Calculated properties

[r²SCAN+D4] LiCuTe (P4/nmm): calculated density = 5.84 g/cm3, energy relative to competing phases = 43 meV per atom
[DFT (PBEsol)] Ag10HgSb (C2): atomic volume = 18 Å3/atom
[hybrid DFT (HSE06)] PbGeS2 (P21/m): theoretical minimum direct band gap = 1.19 eV
[hybrid DFT (HSE06)] hexagonal InGaO3 (P63/mmc): magnetization M = 0.0 μB/atom
[VASP (PBEsol)] MoS2 doped to 10^20.3 cm⁻³ with niobium and grown at 700 °C with the anion chemical potential a fraction 0.9 of the way from the anion-poor to the anion-rich limit: log₁₀ of the hole density in cm⁻³ = 20.30, E_A − E_V = 0.0980 eV, common logarithm of the solubility per cubic centimeter = 20.78, chemical-potential supersaturation = -0.277 eV
[VASP (PBE)] diamond C(111):F surface (ε = −1.75%): grafting energy = 1.38 eV per site
[RPBE] Y2Pt2Pb(001) (P4/mbm): ΔE_C (RPBE) = 2.30 eV
[r²SCAN+rVV10] Al2TeS2 (Cmc21): E_f = -1.0 eV per atom